First-principles data

Within HSE06 ΔSCF on r2SCAN+rVV10 geometries, a surface Al atom (bonded to 3 O, and to C of the adsorbate; 0.4 Å above the adsorbate-free surface's top heavy atom) beside intact adsorbed GaEt3 on bare α-Al2O3(0001) (coverage 0.73 per nm²) (remark: its lab check passed, but had no case like this; its calibration, in a metal, may not carry over; at best metastable, as a reacted form is lower) is found to have a core-level Al 2p3/2 binding energy (from the vacuum level of the adsorbate-free surface, calibrated to one measured line) of 78.30 eV. A surface Al atom (bonded to 6 Ru and 3 Al, and to S of the adsorbate; 0.1 Å above the adsorbate-free surface's top heavy atom) beside intact adsorbed SOCl2 on bare RuAl(110) (coverage 1.00 per nm²) was studied in RPBE ΔSCF on r2SCAN+rVV10 geometries (remark: its lab check passed, but had no case like this; partly dissociated, with a bond stretched by over 18%; its calibration, in a metal, may not carry over; at best metastable, as a reacted form is lower), where its core-level Al 2p3/2 binding energy (from the Fermi level, calibrated to one measured line) equals 72.11 eV. Within PBEsol ΔSCF on r2SCAN+rVV10 geometries, an Al atom (bonded to 3 Cl, and to Ni of the surface) of intact adsorbed AlCl3 on pristine NiAl(110) (coverage 1.08 per nm²) (remark: its lab check passed, but had no case like this; its calibration, in a metal, may not carry over) is found to have a core-level Al 2p3/2 binding energy (from the Fermi level, calibrated to one measured line) of 73.82 eV.